Calculated properties

A Cd$_{In}$ center (site 1 of 2) in rhombohedral ScInO$_{3}$ in R3, rhombohedral (1 in 8) was studied in HSE, where its substitution energy E$_{sub}$ equals 3.88 eV. Within r²SCAN, a neutral Br vacancy in FrMnBr3 in P63/mmc (30-atom cell) (remark: not the ground state) is found to have a theoretical largest eigenvalue gap in the neighborhood of the Fermi level of 2.124 eV and a theoretical gap between the highest occupied and lowest unoccupied levels of 0.019 eV. A V$_{C}$ (q = 0) center (next to 3 Al and 3 Nb) in rhombohedral Al$_{4}$Nb$_{3}$C$_{6}$ in R$\bar{3}$m, rhombohedral (52-atom cell, from the pure elements) was studied in GGA-PBEsol, where its E$_{form}$ equals 0.77 eV. Within MS1, hexagonal BaBr$_{2}$ is found to have a theoretical minimum direct band gap of 4.535 eV.